At the rev-vdW-DF2 level, the H-transfer step from adsorbed C$_2$H$_5$ to the Mo(111) surface, C$_2$H$_5$* → C$_2$H$_4$* + H* (remark: this method missed its lab check) shows a barrier height from the adsorbed reactant to the transition state of 0.45 eV.
According to r2SCAN+rVV10//rev-vdW-DF2, the elementary step Al(CH$_3$)$_3$* + * → Al(CH$_3$)$_2$* + CH$_3$* on Rh(111) (remark: the same calculation in rev-vdW-DF2 missed its lab check; the slab's lower magnetic state isn't used) has a barrier height from the adsorbed reactant to the transition state of 0.01 eV and an apparent activation barrier, referenced to the gas-phase reactant of -2.64 eV.
According to optB88-vdW//rev-vdW-DF2, the reaction chain-C6* → 2 CCC* on Ru(0001) (chain-C6: a chain of bare carbon atoms) (remark: the same calculation in rev-vdW-DF2 missed its lab check) has a barrier height from the adsorbed reactant to the transition state of 1.25 eV.